Simulation summary

a (11-20)-oriented FeCo2Ni surface (R3m, #160) (4.9 Å film) was studied in GGA-PBEsol, where its mean distance to the nearest neighbour equals 2.362 Å, its distance between the film's outermost nuclei equals 3.714 Å and its shortest distance between two atoms equals 2.342 Å.

Within r2SCAN+D3(BJ), a nanosheet of HfTaS2Se2 (Cm, #8) (2 layers) is found to have a mean distance to the nearest neighbour of 2.531 Å, a height between the outermost atoms of 9.387 Å and a mean spacing of the layers of 6.097 Å.

Within r2SCAN meta-GGA, the (11-20) surface of Cd4HgS2Se3 (R3m) (8.5 Å film) is found to have a mean distance to the nearest neighbour of 2.540 Å, a distance between the film's outermost nuclei of 7.177 Å and a shortest distance between two atoms of 2.476 Å.

a (001)-oriented Sc2Pd3Au4 surface (C2/m, #12) (8.0 Å film) was studied in r2SCAN meta-GGA, where its mean distance to the nearest neighbour equals 2.750 Å, its distance between the film's outermost nuclei equals 6.841 Å and its shortest distance between two atoms equals 2.695 Å.

a (001)-oriented Ti3VO8 surface (Immm, #71) (9.7 Å film) was studied in r2SCAN meta-GGA, where its mean distance to the nearest neighbour equals 1.865 Å, its distance between the film's outermost nuclei equals 8.941 Å and its shortest distance between two atoms equals 1.697 Å.

a (11-20)-oriented Cr2HfVN4 surface (R3m, #160) (6.0 Å film) was studied in r2SCAN meta-GGA (remark: doubtful), where its mean distance to the nearest neighbour equals 1.970 Å, its distance between the film's outermost nuclei equals 4.682 Å and its shortest distance between two atoms equals 1.822 Å.

Within GGA-PBEsol, a (110)-oriented Hf5MnRh4 surface (P4/mmm, #123) (9.0 Å film) is found to have a mean distance to the nearest neighbour of 2.666 Å, a distance between the film's outermost nuclei of 6.973 Å and a shortest distance between two atoms of 2.557 Å.

Within GGA-PBEsol, the (101) surface of UCuSb2 (P4/nmm) (7.8 Å film) is found to have a mean distance to the nearest neighbour of 2.791 Å, a distance between the film's outermost nuclei of 6.880 Å and a shortest distance between two atoms of 2.540 Å.